Simulation summary

- tantalum tin selenide (TaSnSe2) (P-6m2), (11-20) face, 10.2 Å slab: r2SCAN-L (remark: doubtful) DOS within ~0.2 eV of EF 0.421 states/eV per atom